When Sr3LaTa3O12 (space group R3m, #160) is calculated with MPB, on r2SCAN with the gap of HSE06, the min. wavelength for anomalous dispersion (negative β2) in a waveguide is 592 nm.

We ran MPB, on r2SCAN with the gap of HSE06 on Sr3CaTi4O12 (space group Pm) and found that its min. wavelength for anomalous dispersion (negative β2) in a waveguide is 676 nm.

When Bi4GeTe7 (space group P-3m1, #164) is calculated with MPB, on r2SCAN+rVV10 with the gap of HSE06 (remark: the shortest wavelength that was tried), the min. wavelength for anomalous dispersion (negative β2) in a waveguide is 1443 nm.

We ran MPB, on r2SCAN with the gap of HSE06 on SrCaGe (space group Pnma, #62) (remark: the shortest wavelength that was tried) and found that its min. wavelength for anomalous dispersion (negative β2) in a waveguide is 1592 nm.

When silver thioarsenate (space group Pmn2_1, #31) is calculated with MPB, on r2SCAN+rVV10 with the gap of HSE06, the min. wavelength for anomalous dispersion (negative β2) in a waveguide is 892 nm.

When Ag2ZnIn2S5 (space group Cm, #8) is calculated with MPB, on r2SCAN with the gap of HSE06 (remark: the shortest wavelength that was tried), the min. wavelength for anomalous dispersion (negative β2) in a waveguide is 1107 nm.

When barium zincate (space group P3_121, #152) is calculated with MPB, on r2SCAN with the gap of HSE06, the min. wavelength for anomalous dispersion (negative β2) in a waveguide is 700 nm.

When stishovite (SiO2) (space group P42/mnm) is calculated with MPB, on r2SCAN with the gap of HSE06, the min. wavelength for anomalous dispersion (negative β2) in a waveguide is 414 nm.

When Mg3Ga2S6 (space group R3) is calculated with MPB, on r2SCAN+rVV10 with the gap of HSE06, the min. wavelength for anomalous dispersion (negative β2) in a waveguide is 729 nm.

When YMoN3 (space group C2/c, #15) is calculated with MPB, on r2SCAN with the gap of HSE06, the min. wavelength for anomalous dispersion (negative β2) in a waveguide is 699 nm.

We ran MPB, on r2SCAN with the gap of HSE06 on Pb3Ti2O7 (space group I4/mmm, #139) and found that its min. wavelength for anomalous dispersion (negative β2) in a waveguide is 644 nm.

We ran MPB, on r2SCAN with the gap of HSE06 on Pb2TiO(AsO4)2 (space group C2/c, #15) (gap: own) and found that its min. wavelength for anomalous dispersion (negative β2) in a waveguide is 716 nm.

When YSb3Te6 (space group R3m, #160) is calculated with MPB, on r2SCAN+rVV10 with the gap of HSE06 (remark: the shortest wavelength that was tried), the min. wavelength for anomalous dispersion (negative β2) in a waveguide is 2009 nm.

We ran MPB, on r2SCAN with the gap of HSE06 on Sr2CaTi3O9 (space group P4/mmm, #123) and found that its min. wavelength for anomalous dispersion (negative β2) in a waveguide is 688 nm.

We ran MPB, on r2SCAN with the gap of HSE06 on scheelite-type BaMoO4 (space group I41/a) and found that its min. wavelength for anomalous dispersion (negative β2) in a waveguide is 652 nm.

When Sc2SnTe4 (space group Pnma) is calculated with MPB, on r2SCAN+rVV10 with the gap of HSE06 (remark: the shortest wavelength that was tried), the min. wavelength for anomalous dispersion (negative β2) in a waveguide is 1280 nm.

We ran MPB, on r2SCAN with the gap of HSE06 on NASICON-type NaTi2(AsO4)3 and found that its min. wavelength for anomalous dispersion (negative β2) in a waveguide is 769 nm.

When Ba3SnO5 (space group I4/mcm, #140) is calculated with MPB, on r2SCAN with the gap of HSE06, the min. wavelength for anomalous dispersion (negative β2) in a waveguide is 674 nm.

When GaAl3As4 (space group P-43m) is calculated with MPB, on r2SCAN with the gap of HSE06, the min. wavelength for anomalous dispersion (negative β2) in a waveguide is 745 nm.

We ran MPB, on r2SCAN with the gap of HSE06 on antimony tritelluride (space group Pnma, #62) (remark: the shortest wavelength that was tried) and found that its min. wavelength for anomalous dispersion (negative β2) in a waveguide is 2198 nm.

When BaTe3O7 (space group P2_1/c, #14) is calculated with MPB, on r2SCAN with the gap of HSE06, the min. wavelength for anomalous dispersion (negative β2) in a waveguide is 687 nm.

When brownmillerite-type dicalcium aluminate is calculated with MPB, on r2SCAN with the gap of HSE06, the min. wavelength for anomalous dispersion (negative β2) in a waveguide is 591 nm.

When NaGaW2O8 (space group P2/c, #13) is calculated with MPB, on r2SCAN with the gap of HSE06, the min. wavelength for anomalous dispersion (negative β2) in a waveguide is 633 nm.

When K4ZnBi2 (space group C222_1, #20) is calculated with MPB, on r2SCAN+rVV10 with the gap of HSE06 (remark: the shortest wavelength that was tried), the min. wavelength for anomalous dispersion (negative β2) in a waveguide is 1411 nm.

When orthorhombic Bi2MoO6 (gap: G0W0) is calculated with MPB, on r2SCAN with the gap of G₀W₀@r2SCAN, the min. wavelength for anomalous dispersion (negative β2) in a waveguide is 623 nm.

When zinc antimonate (space group P4_2/mnm, #136) is calculated with MPB, on r2SCAN with the gap of HSE06, the min. wavelength for anomalous dispersion (negative β2) in a waveguide is 619 nm.

When RuSi2 (space group Cmce, #64) (gap: G0W0) is calculated with MPB, on r2SCAN with the gap of G₀W₀@r2SCAN (remark: the shortest wavelength that was tried), the min. wavelength for anomalous dispersion (negative β2) in a waveguide is 1368 nm.

We ran MPB, on r2SCAN with the gap of HSE06 on Mg2ZnAs2 (space group P3m1, #156) (remark: the shortest wavelength that was tried) and found that its min. wavelength for anomalous dispersion (negative β2) in a waveguide is 1214 nm.

We ran MPB, on r2SCAN with the gap of HSE06 on Sr2TaN3 (space group C2/c) and found that its min. wavelength for anomalous dispersion (negative β2) in a waveguide is 697 nm.

We ran MPB, on r2SCAN with the gap of HSE06 on Pb3TiO5 (space group P21) and found that its min. wavelength for anomalous dispersion (negative β2) in a waveguide is 705 nm.

When half-Heusler LiMgBi (space group F-43m, #216) is calculated with MPB, on r2SCAN+rVV10 with the gap of HSE06, the min. wavelength for anomalous dispersion (negative β2) in a waveguide is 1277 nm.

We ran MPB, on r2SCAN with the gap of HSE06 on Ba6ZrO8 (space group Fm-3m) and found that its min. wavelength for anomalous dispersion (negative β2) in a waveguide is 695 nm.